| compound | symmetry | theory | result |
|---|---|---|---|
| scandium lead germanide (Sc2PbGe) | Pm, monoclinic | r2SCAN | density 6.924 g/cm³; mean distance to the nearest neighbour 2.836 Å; mean distance from Pb to its 9 nearest neighbours 2.975 Å; mean distance from Ge to its 9 nearest neighbours 2.976 Å |
| NbPd intermetallic | Pmma, orthorhombic | SevenNet-0 (machine-learned potential) | lowest optical phonon at the zone centre (negative if imaginary) -29.15 cm⁻¹ |